Calculated properties

C₆H₄F₄Br₂Bi₂ in P-1 was studied in LDA, where its enthalpy of formation equals -0.25 eV per atom. Sn₂GaAlPb₂H₂ in P3m1 was studied in PBEsol, where its enthalpy of formation equals 0.15 eV per atom. Ti₂GaCuSe₆ in R3 was studied in vdW-DF-cx (remark: doubtful: it includes the strain energy of another functional's geometry), where its enthalpy of formation equals -0.75 eV per atom. Within HSE06, NiSn₂F₆ in P-3 (FM) (remark: doubtful: it includes the strain energy of another functional's geometry) is found to have an enthalpy of formation of -2.23 eV per atom. Within HSE06, Ta3WS6 in R3 (remark: doubtful: it includes the strain energy of another functional's geometry) is found to have an enthalpy of formation of -0.82 eV per atom. NiAuF₆ in P3 was studied in r2SCAN, where its enthalpy of formation equals -1.48 eV per atom. GaNi₂La in P6₃/mmc was studied in TM (remark: doubtful: it includes the strain energy of another functional's geometry), where its enthalpy of formation equals -0.49 eV per atom. MgHg2Be2Te5 in Imm2 was studied in SCAN (remark: doubtful: it includes the strain energy of another functional's geometry), where its enthalpy of formation equals -0.38 eV per atom. PbTiSr₂O₆ in R-3 was studied in r2SCAN, where its enthalpy of formation equals -2.66 eV per atom. Within HSE06, PbCaBa in P4/nmm is found to have an enthalpy of formation of -0.71 eV per atom. Within r2SCAN, Al₃Co₆MoHf₂ in P4/mmm (remark: doubtful: it includes the strain energy of another functional's geometry) is found to have an enthalpy of formation of -0.34 eV per atom. Pd4Cu3Sn in I4/mmm was studied in PBEsol, where its enthalpy of formation equals -0.30 eV per atom. RuZr₂Ge₂ in P4/mbm was studied in PET-OMat-S (machine-learned potential), where its enthalpy of formation equals -0.75 eV per atom. PdNi₂PtLa₄ in Pmm2 was studied in HSE06, where its enthalpy of formation equals -0.71 eV per atom. Within r2SCAN, Ba4CuAuSi6 in Fmm2 is found to have an enthalpy of formation of -0.58 eV per atom. Ag3PSe4 in P-43m was studied in PBEsol, where its enthalpy of formation equals -0.02 eV per atom. Ta₂SrPb₃Se₉ in P-3m1 was studied in MS0 (remark: doubtful: it includes the strain energy of another functional's geometry), where its enthalpy of formation equals -0.52 eV per atom. B₆NAs₅ in Pmm2 was studied in RPA@r²SCAN, where its enthalpy of formation equals -0.06 eV per atom. Y4PdAu2Zn in R-3m was studied in vdW-DF-cx, where its enthalpy of formation equals -0.76 eV per atom. Within r2SCAN, AlZr₄N₅ in R-3m is found to have an enthalpy of formation of -1.78 eV per atom. SnSSe in Pccm was studied in PBEsol+D3(BJ), where its enthalpy of formation equals -0.28 eV per atom. Within LDA, Pt₇Hf in I4/mmm (remark: doubtful: it includes the strain energy of another functional's geometry) is found to have an enthalpy of formation of -0.57 eV per atom. Within PBEsol, K₅Br₄I in C2/m is found to have an enthalpy of formation of -1.82 eV per atom. Within r2SCAN, Sc₃Y₃AsTe₅ in Cm is found to have an enthalpy of formation of -1.50 eV per atom. Within vdW-DF-cx, SnZrHf₂Se₈ in C2/m is found to have an enthalpy of formation of -1.11 eV per atom. Ga₂NbTiAs₂ in P4mm was studied in rev-vdW-DF2 (remark: doubtful: it includes the strain energy of another functional's geometry), where its enthalpy of formation equals -0.47 eV per atom. Within PBEsol, ZrPbF₆ in Cmme is found to have an enthalpy of formation of -3.27 eV per atom. SnAuCo in I4/mmm was studied in PBEsol, where its enthalpy of formation equals -0.01 eV per atom. TiHf₄S₄Se₆ in P3m1 was studied in PET-OMAD-S (machine-learned potential) (remark: doubtful: it includes the strain energy of another functional's geometry), where its enthalpy of formation equals -1.39 eV per atom. LiLu2OsO6 in P21/c was studied in SevenNet-0 (machine-learned potential), where its enthalpy of formation equals -2.53 eV per atom. Within HSE06+D3(BJ), C₄H₅N₃Se in P-1 is found to have an enthalpy of formation of 0.03 eV per atom. Within MS-PBEl, CrRh6Au in P4/mmm (remark: doubtful) is found to have an enthalpy of formation of -0.01 eV per atom.